DFT results

According to transition-state theory on rev-vdW-DF2 with r2SCAN+rVV10's prefactor, a single Ru adatom on bare CoSi2(111), ending in a Si-Co-Si trilayer (remark: the same calculation in r2SCAN+rVV10 missed its lab check on barriers; functionals disagree on its spin) has a rate per path of hopping in the easiest direction (25 °C) of 8.8e-27 s⁻¹, a rate per path of hopping in the easiest direction (100 °C) of 5.8e-19 s⁻¹, a rate per path of hopping in the easiest direction (250 °C) of 4.7e-10 s⁻¹ and a rate per path of hopping in the easiest direction (400 °C) of 4.1e-05 s⁻¹.
According to PW6B95-D3(BJ)//ωB97X-D3(BJ), the reactant complex of the gas-phase abstraction Ru(EtCp)(dmpd) + CH3 → Ru(CH3C(CH2)CHC(CH2)CH2)(EtCp) + CH4 (doublet; dmpd: 2,4-dimethylpentadienyl) (remark: not checked against measurements) has an enthalpy at 298 K relative to the separated reactants of -20.8 kJ/mol.
According to r2SCAN ΔSCF on r2SCAN+rVV10 geometries, a surface Hf atom (bonded to 7 O; 2.6 Å below the adsorbate-free surface's top heavy atom) beside intact adsorbed Zr(NMe2)4 on HfO2 (amorphous, 6.7 surface OH per nm²) (surface coverage 0.84 nm⁻²) (remark: its lab check passed, but had no case like this; one small patch, and a learned potential made the glass; its calibration, in a metal, may not carry over; at best metastable, as a reacted form is lower; a bond of the surface opens; less sure for a transition metal in a compound) has a core-level Hf 4f7/2 binding energy (from the vacuum level of the adsorbate-free surface, calibrated to one measured line) of 21.09 eV.
At the LAK level, D1a WNi4 (r2SCAN-optimized geometry) shows a product ρλ of resistivity and mean free path (constant mean free path, along a) of 15.7 ×10⁻¹⁶ Ω m², a product ρλ of resistivity and mean free path (constant mean free path, along c) of 8.71 ×10⁻¹⁶ Ω m² and a product ρλ of resistivity and mean free path (constant mean free path, from the conductivity's mean over directions) of 12.4 ×10⁻¹⁶ Ω m².